DFT results

GGA-PBEsol predicts that Mg replacing Sn (Mg_Sn) in rutile SnO₂ (charge -1, 1 unpaired electron) has a distance from Mg to O (the 2 nearest O) of 2.07 Å and a distance from Mg to O (the 3rd to 6th nearest O) of 2.08 Å.